When S on Si's site next to interstitial O in diamond cubic Si in Fd-3m (charge +1, spin 1/2, about C1 symmetry, nucleus: Si with 4 Si at 2.35 to 2.36 Å, 3.65 Å from the atom with the most spin) is calculated with HSE (remark: the isotropic part lacks core polarization), the ²⁹Si A-tensor principal component of least magnitude is -29.4 MHz, the intermediate-magnitude principal value of the ²⁹Si hyperfine tensor is -31.2 MHz and the largest-magnitude principal component of A(²⁹Si) is -37.4 MHz.
When Mg on Si's site next to a vacancy of C in 4H-SiC in P63mc (4H polytype, charge +1, spin 1/2, on the hexagonal site of Si and the quasi-cubic site of C, about C1 symmetry, nucleus: Si with 4 C at 1.86 to 1.89 Å, 1.86 Å from the atom with the most spin) is calculated with HSE (remark: the isotropic part lacks core polarization), the ²⁹Si A-tensor principal component of least magnitude is 25.9 MHz, the intermediate-magnitude principal value of the ²⁹Si hyperfine tensor is 26.6 MHz and the largest-magnitude principal component of A(²⁹Si) is 27.3 MHz.